Calculated properties

Q: What does DFT (r2SCAN) give for Sc3IrIn3Si2 (P-62m)?
A: The colour CIELAB (L*) is 74, the colour CIELAB (a*) is 5, the colour CIELAB (b*) is -5 and the colour CIELAB (C*) is 7.

Q: What does DFT (r2SCAN) give for Hf4GeC2As (P-6m2, no. 187)?
A: The formation energy is -1.0 eV/atom.

Q: What does DFT (r2SCAN) give for intermetallic Hf2RuGa3 (P6_3/mmc, no. 194)?
A: The absorption of a small sphere in water (400 to 700 nm) is 12 μm²/μm³ and the absorption of a small sphere in water (700 to 1350 nm) is 4.1 μm²/μm³.

Q: What does r2SCAN+U give for sodium nickel osmium oxide (Na2NiOsO6) (P2_1/c, no. 14)?
A: The nearest neighbours (Os–O) is 1.85 Å, the nearest neighbours (Ni–O) is 2.02 Å and the nearest neighbours (Na–O) is 2.32 Å.

Task: estimate the DFT (r2SCAN) result for Cu2Mg3As3O12 (C2/c, no. 15).
Answer: volume 12 Å³/atom

Q: What does r2SCAN+rVV10 give for CaAs2I8 (P-1, no. 2)?
A: The quadrupole coupling size (As) is 70.2 MHz and the highest NQR line (As) is 38.3 MHz.

Q: What does DFT (r2SCAN) give for Ti6Zn7 (R-3m)?
A: The largest spin moment within a sphere is 1.11 μB.

Task: estimate the r2SCAN+rVV10 shifted to the HSE06 gap result for KHCl2 (I4/mcm, no. 140).
Answer: refractive index at long wavelengths 1.63, electronic permittivity 2.67, refractive index at 589 nm 1.65, birefringence at long wavelengths 0.120, birefringence at 589 nm 0.128 and Abbe number 48

Q: What does DFT (r2SCAN) give for Ba2Zn3Al (Cm)?
A: The electrons per atom (filled shells, Ba 5p) is 6.0, the band centre from the Fermi level (filled shells, Ba 5p) is -14.05 eV, the electrons per atom (filled shells, Zn 3d) is 10, the band centre from the Fermi level (filled shells, Zn 3d) is -7.28 eV, the electrons per atom (filled shells, Al 3p) is 3.5 and the band centre from the Fermi level (filled shells, Al 3p) is -1.78 eV.

Q: What does r2SCAN+U+rVV10 shifted to the HSE06 gap give for CsCuCo2Cl8 (R-3)?
A: The refractive index at 589 nm (across c) is 1.74 and the refractive index at 589 nm (along c) is 1.31.

Q: What does DFT (r2SCAN) give for Sc6TeO12 (R-3)?
A: The electron mass (in the ab plane) is 1.9 m_e and the electron mass (along c) is 6.7 m_e.

Task: estimate the DFT (r2SCAN) result for intermetallic Sc4Ru2PdZn (R-3m, no. 166).
Answer: interband ε2 (3 eV) 12 and interband ε2 (5 eV) 9.6